| Compound | System | Theory | Remark | C 1s XPS chemical shift with respect to C bonded to 3 H and one C in gaseous tetrakis(ethylmethylamido)hafnium [eV] | Initial-state part of the C 1s shift (relative to C bonded to 3 H and C in gaseous Hf(NEtMe)4) [eV] | Final-state (screening) part of the C 1s shift (relative to C bonded to 3 H and C in gaseous Hf(NEtMe)4) [eV] |
|---|---|---|---|---|---|---|
| am-SiO$_2$ with a surface concentration of 4.1 Si-CH$_3$ moieties per nm² | C atom (in a molecule with no bond to the surface; bonded to 3 H and C; one of 4 alike) of intact adsorbed Hf(NEtMe)4, adsorbed at an areal density of 0.69/nm² | r2SCAN ΔSCF on r2SCAN+rVV10 geometries | not checked against measurements; one small patch, and a learned potential made the glass | -0.80 | -0.19 | -0.61 |